{"compound": "Cu2CoSiS4", "space_group": "Pmn21", "method": "r2SCAN shifted to the HSE06 gap", "static refractive index n(0)": 2.64, "ε_∞": 6.96, "index of refraction n for 589 nm light": 2.97, "optical birefringence (λ → ∞)": 0.111, "birefringence Δn at 589 nm": 0.184, "direct absorption edge (α = 1 μm⁻¹) [eV]": 2.35}
{"compound": "MgAgGa", "space_group": "P-62m", "method": "DFT-r2SCAN", "imaginary part of the dielectric constant due to interband transitions at 0.5 eV": 104, "imaginary part of the dielectric constant due to interband transitions at 0.75 eV": 98, "imaginary part of the dielectric constant due to interband transitions at 1 eV": 48, "imaginary part of the dielectric constant due to interband transitions at 1.25 eV": 26, "imaginary part of the dielectric constant due to interband transitions at 1.5 eV": 26, "imaginary part of the dielectric constant due to interband transitions at 2 eV": 27}
{"compound": "Cs2NaBi", "space_group": "P63/mmc", "method": "r2SCAN+rVV10", "effective mass of conduction electrons within the a–b plane [m₀]": 0.14, "electron effective mass m_e* along the c direction [m₀]": 0.21}
{"compound": "wurtzite InP", "space_group": "P6_3mc", "method": "r2SCAN+rVV10", "bulk-to-shear modulus ratio": 2.11, "longitudinal sound velocity v_L [km/s]": 4.92, "transverse sound velocity [km/s]": 2.65, "average sound velocity [km/s]": 2.96, "T_Debye [K]": 299, "minimal lattice thermal conductivity (k_min) [W/mK]": 0.66, "experiment": "InP (F-43m): longitudinal speed of sound = 4.99 km/s, transverse speed of sound = 3.08 km/s, Debye temperature = 321 K"}